First-principles data

Calculations on B substituting for C in Nb2CN [P63/mmc] (1 in 8) with r2SCAN yield a cell parameter a of 3.138 angstrom, a lattice parameter c of 10.59 angstrom, a mean dopant–neighbour distance over the 6 closest atoms of 2.306 angstrom and an atomic volume change ΔΩ/Ω0 of 0.648 %. Calculations on SnGa₂ZnSr [Imm2] with HISS yield a D(E) averaged from about 0.2 eV below to about 0.2 eV above EF of 0.149 states/eV per atom. Calculations on the (001) Co₂Rh surface [P4/nmm] (slab thickness = 10.4 Å) with HSE06 yield a net magnetization of 1.71 Bohr magnetons per atom. Calculations on a 2D sheet of TeAsCl [P6₃mc] (3 layers thick) with HISS (remark: doubtful) yield a work function φ of 8.13 eV. With HSE06, we obtain for a neutral Hf-on-Zr antisite defect in ZrHfCTe [P-3m1] (supercell of 32 atoms) a D(E) averaged from about 0.4 eV below to about 0.4 eV above EF of 0.214 states/eV per atom. Calculations on the (010) Tl₃Cs₂Cl₅ surface [C2/m] (slab thickness = 9.1 Å) with HSE06 yield an electron affinity χ of 1.12 eV. With HSE06, we obtain for a (10-10) film of GdPdSb (about 8 Å thick, with Ni for the outermost Pd) (remark: doubtful) an electron affinity χ of 4.24 eV. With PBEsol+SOC, we obtain for the (110) L21 GaFe₂Ti surface (slab thickness = 8.1 Å) a net magnetization of 0.45 Bohr magnetons per atom. With B3LYP, we obtain for a neutral La monovacancy in VLaO₄ [I4₁/a] (supercell of 48 atoms) (remark: doubtful: the run may have ended in a false, metastable or unconverged electronic or spin state) a calculated occupied-unoccupied gap of 0.000 eV. Calculations on Ga₄Y [Imma] with PBEsol yield an incompressibility of 76 GPa. With PBEsol+DMFT, we obtain for a neutral Ti-on-K antisite defect (site 1 of 2) in WTiK₂N₄ [I-4] (supercell of 40 atoms) a largest paramagnetic-state d-shell local moment at long times of 1.927 μB and a max. instantaneous d moment of 2.055 μB. With rVV10, we obtain for SnSeTe [P2₁/m] a D(E) averaged from about 0.4 eV below to about 0.4 eV above EF of 0.300 states/eV per atom. With PET-OMAD-S (machine-learned potential), we obtain for a neutral In vacancy (site 2 of 8) in In2PAs [Cm] (32-atom cell, from the pure elements) an energy of formation of 3.85 eV. Calculations on the (010) CdAuKS₂ surface [P2/c] (slab thickness = 10.7 Å) with vdW-DF-C09 yield a calculated lowest direct band-gap energy E_dir of 2.304 eV. With r²SCAN+D3(BJ)-ATM, we obtain for the (010) Mo₃W₂Nb surface [Cmmm] (slab thickness = 14.2 Å) a D(E) averaged from about 0.2 eV below to about 0.2 eV above EF of 0.967 states/eV per atom. With PET-OMat-S (machine-learned potential), we obtain for PdPt3Ni4Sn8 [I4mm] a formation energy per atom of -0.23 eV per atom. With AM05, we obtain for Fe at the Mn position in MnSe [I-4m2] (site fraction 1/16) a total magnetic moment per cell of 1 μB and a maximum local spin moment of 4.114 μB. Calculations on CrIr4 [I4/m] with PBEsol (remark: without LO-TO splitting) yield a highest Γ-point phonon frequency of 217 cm^-1. With r2SCAN, we obtain for the (010) AlPd₂Sr surface [Pmmn] (slab thickness = 13.7 Å) a work function φ of 3.57 eV. With PBEsol, we obtain for Cl substituting for S (4-fold site) in Nb6SnS8 [P-3] (1 in 24) an energy of substitution of 0.83 eV. With SevenNet-0+D3(BJ) (machine-learned potential), we obtain for CoAuK₂O₄ [Amm2] an atomic volume of 18.8 Å³ per atom. With r2SCAN, we obtain for a neutral In-on-Pd antisite defect (site 2 of 5) in InPd₁₄Sb [P4/mmm] (supercell of 32 atoms) a mean outward displacement of first-shell atoms from the defect site of 0.007 angstrom and a maximum host-atom displacement Δr_max of 0.034 angstrom. With r2SCAN, we obtain for a neutral O vacancy in CdGa2O4 [P-42m] (28-atom cell) a maximum host-atom displacement Δr_max of 0.305 angstrom. With PBEsol, we obtain for the (111) Ni₃Rh surface [Pm-3m] (slab thickness = 8.2 Å) a net magnetization of 0.71 Bohr magnetons per atom. With MACE-MPA-0 (machine-learned potential), we obtain for AlCr₅ [P4/mmm] a C44 of 89.32 GPa, an isotropic Poisson ratio (VRH) of 0.249, a longitudinal wave velocity of the polycrystalline aggregate of 6.926 km/s, a polycrystalline shear wave velocity of 4.003 km/s and an elastic Debye temperature θD of 573.5 K. Calculations on NbTa₂Ti₃GeSi₂ [Amm2] with LDA (VWN) (remark: doubtful: it includes the strain energy of another functional's geometry) yield a mixing energy relative to Ti₃Nb₃GeSi₂ and Ti₃Ta₃GeSi₂ in the P-62m structure of -0.233 meV per atom. With MACE-MPA-0 (machine-learned potential), we obtain for YbNi2As2 [Fmmm] a C44 of 51.48 GPa, an isotropic Poisson ratio (VRH) of 0.310, a longitudinal wave velocity of the polycrystalline aggregate of 4.236 km/s, a polycrystalline shear wave velocity of 2.223 km/s and an elastic Debye temperature θD of 292.8 K. With r2SCAN, we obtain for Ni at the Cu position in Cu₃YSe₃ [R-3] (site fraction 1/12) a cell parameter a of 6.934 angstrom, a lattice parameter c of 19.82 angstrom, a mean dopant–neighbour distance over the 7 closest atoms of 2.621 angstrom and an atomic volume change ΔΩ/Ω0 of -0.362 %. Calculations on Pb at the Si position (4-fold site) in NiCaSi₂ [C2/c] (site fraction 1/16) with r2SCAN yield a cell parameter a of 4.154 angstrom, a b of 16.84 angstrom, a lattice parameter c of 3.938 angstrom, a mean dopant–neighbour distance over the 4 closest atoms of 2.537 angstrom and an atomic volume change ΔΩ/Ω0 of 3.264 %. Calculations on the (0001) Zn₃Ti surface [P6₃/mmc] (slab thickness = 8.5 Å) with HSE06 yield a work function φ of 3.87 eV. Calculations on Hf substituting for Ti (12-fold site) in Ti6MnP2 [P31m] (1 in 18) with r²SCAN-L (remark: doubtful: the cells may differ in a second way, such as a distortion that only some of them made, so their differences needn't come from the stated change) yield a D(E) averaged from about 0.4 eV below to about 0.4 eV above EF of 0.875 states/eV per atom. Calculations on a neutral H interstitial defect in Zn₂Sr₃Ba [C2/m] (36-atom cell, μi = μi(pure element)) with r2SCAN yield an energy of formation of -0.78 eV.